Calculated properties

compound, space group, system, method, average DOS within approximately ±0.2 eV of the Fermi level [states/eV per atom], average Fermi velocity [10⁵ m/s], elastic strain energy [meV atom⁻¹], shearing stress (τ) [GPa]
C2 Nb1 Ti1, R-3m, +1.8% shear strain between [1-100] and [11-20], PBE, 0.320, 6.045, 2.213, 3.687